one-layer AlInSSe$_2$ sheet isostructural with α-In$_2$Se$_3$, atomic layers Se-Al-S-In-Se counted from the bottom, energy zero: polar form, fourfold metal down, structure: AbCaB, sixfold metals, middle anion centred, lattice relaxed for this structure
functional: DFT-PBEsol
remark: not checked against measurements
energy difference ΔE with respect to the polar phase: 253.46 meV per 5-atom cell

hydroxylated monoclinic HfO$_2$(-111) with terminal and bridging OH densities of 2.3 and 2.3 nm⁻² respectively, band of the Mo-O stretch of OH bonded to Hf and Mo (one mode per cell) at the reacting site after the step O-MoF5* + H2O → O-MoF4(OH)* + HF (earlier: MoF6 binds at O-H and loses F as HF), 1.3 nm² surface cell
functional: DFT-PBEsol
remark: such values missed their lab check in r2SCAN+rVV10; other bonds also changed, which the equation doesn't show; the product may have lower forms
ω$_{harm}$: 493 cm-1

AbA CaC AbA BcB CaC AbA-stacked 6-layer WSe$_2$, atomic planes listed from the bottom, A/B/C for anions and a/b/c for cations
functional: HSE06 on r²SCAN+rVV10 geometries
remark: not checked against measurements
vacuum-aligned VBM at Γ (upper-side vacuum): -5.313 eV
fraction of the VBM state localized on layer 1 from the bottom: 0.00 %
fraction of the VBM state localized on layer 2 from the bottom: 2 %
fraction of the VBM state localized on layer 3 from the bottom: 11 %
fraction of the VBM state localized on layer 4 from the bottom: 31 %
fraction of the VBM state localized on layer 5 from the bottom: 41 %

the reaction AlH(CH3)Cl* → Al(CH3)Cl* + H* on Al-terminated NiAl(100)
functional: rev-vdW-DF2
remark: this method missed its lab check
transition-state energy relative to the adsorbed reactant: 0.36 eV
E$_a$,app (from the gas-phase reactant): -2.17 eV

wurtzite AlN with 16.7% Mg and 16.7% Zr on the cation sublattice, (0001) film under +1% biaxial strain, one quasirandom Al$_{32}$Mg$_8$Zr$_8$N$_{48}$ supercell, lowest of the unconstrained polarization-reversal paths found, 48 f.u. reversed
functional: DFT (r2SCAN)
remark: not checked against measurements
polarisation switching barrier: 54.5 meV per formula unit

a-Al$_2$O$_3$ with F (reconstructed), recoil ejection of AlF from the surface, Al at z$_{top}$ − 2.74 Å (z$_{top}$ = highest atom), AlF kicked as one unit along the outward normal with its shared ligands, bonded to the surface via 3 Al-O and 1 F-Al, A = 1.11 nm², T = 0 K, 20.1 eV recoil, single trajectory, fragment = kicked atoms + ligands that went with them − any that came off
functional: r²SCAN molecular dynamics
remark: a learned potential made the glass
E$_⊥$ of the departing fragment at 57.46 fs: 3.43 eV
E$_⊥$ of the departing fragment at 72.03 fs: 1.49 eV
E$_⊥$ of the departing fragment at 97.56 fs: 1.39 eV
E$_⊥$ of the departing fragment at 132.38 fs: 0.28 eV

monoclinic ZrO$_2$ in No. 14, Hf$_{\mathrm{Zr}}$–O$_{\mathrm{i}}$, charge +1, spin 1/2, about C1 symmetry, nucleus: Zr with 7 O at 2.07 to 2.27 Å, 3.23 Å from the atom with the most spin
functional: hybrid DFT (HSE06)
remark: this charge is never the stable one; the isotropic part is numerically unsure by about 3 MHz; the isotropic part lacks core polarization
zirconium-91 principal hyperfine coupling (smallest in magnitude): 2.41 MHz
⁹¹Zr hyperfine interaction tensor eigenvalue of second-largest magnitude: 3.43 MHz
⁹¹Zr principal hyperfine coupling constant of largest magnitude: 3.53 MHz

Co(CO)$_4$_ad on the CoAl(110) facet terminated by both Al and Co and already bearing C$_2$H$_5$ at a surface density of 3.3 nm⁻², supercell area of 0.91 nm²
functional: optB88-vdW//rev-vdW-DF2
remark: the same calculation in rev-vdW-DF2 missed its lab check on clean surfaces; it may split as it lands
ΔE$_{ads}$ (negative for stable adsorption): -4.08 eV

Sb$_2$Te$_3$, lattice Te atom given an initial recoil energy, quintuple-layer tetradymite, 6 bonded Sb, 140 atoms at 0 K with the r2SCAN+rVV10 lattice, PKA direction roughly 3° from [10-10], 36° from pointing at a bonded neighbour, its line passing 1.9 Å from the Sb atom 2.6 Å ahead, a single 10.9 eV recoil event
functional: r²SCAN molecular dynamics
instantaneous KE of the primary recoil (t = 82.1 fs): 2.01 eV
instantaneous KE of the primary recoil (t = 118.16 fs): 0.35 eV
instantaneous KE of the primary recoil (t = 178.16 fs): 0.19 eV
instantaneous KE of the primary recoil (t = 260.66 fs): 0.70 eV
instantaneous KE of the primary recoil (t = 395.59 fs): 1.44 eV
instantaneous KE of the primary recoil (t = 590.59 fs): 0.16 eV

α-cristobalite SiO$_2$(101) with a single-silanol density of 4.9 nm⁻², band of the Si-O stretch of OH bonded to Si (the lower in wavenumber of 2 such; 2 modes per cell) at the reacting site after the step O-Ru(C5H5)* + HCOOH → O-Ru(O2CH)* + CpH (earlier: RuCp2 binds at O-H and loses Cp as CpH), 1.6 nm² surface cell
functional: rev-vdW-DF2
remark: not checked against measurements; the product may have lower forms
per-cell infrared absorption intensity for light polarized normal to the surface: 4.1 km/mol

amorphous indium-zinc oxide (2:1 In:Zn), O atom (bonded to 3 In at 2.04 to 2.12 Å), sample 6, generated by quenching, no defect introduced
functional: HSE06 on r²SCAN geometries
remark: such values missed their lab check; a learned potential made the glass
¹⁷O quadrupole coupling C_Q (eQV_zz/h): 5.42 MHz

amorphous indium-zinc oxide (1:5 In:Zn), Zn atom (bonded to 4 O; 3.97 Å from the defect) at an O vacancy holding two H (charge 0; as two H on metals; the missing O was bonded to 4 Zn; nearest metals Zn at 1.9 Å, Zn at 1.9 Å, Zn at 2.3 Å, Zn at 2.4 Å and Zn at 3.1 Å)
functional: DFT (r2SCAN)
remark: such values missed their lab check; a learned potential made the glass
zinc-67 quadrupolar coupling C_Q: -14.0 MHz
quadrupolar asymmetry: 0.81